Computed values

At the DFT-PBEsol level, BaMn2Bi2O (P4/mmm) shows a bulk modulus K of 57 GPa.
According to CHGNet 0.3.0 (machine-learned potential), tetragonal CuPd5Ti2 (I4/mmm) (-3.6% equibiaxial strain in (001)) has a lowest optical-branch frequency at the BZ center (negative for an imaginary mode) of 22.79 cm⁻¹.
At the DFT-HSE06 level, B2 RuTi (uniaxial strain ε = -3% along [111]) shows a density of states within about 0.2 eV of the Fermi energy of 0.163 states/eV per atom, a Fermi velocity averaged over the Fermi surface of 8.383 10⁵ m/s, an energy relative to the unstrained structure of 12.50 meV atom⁻¹ and an applied uniaxial stress (σ > 0 for tension) of -9.749 GPa.
According to DFT-PBEsol, orthorhombic N4VW3 (Amm2) has a volume per atom of 9.7 Å3/atom.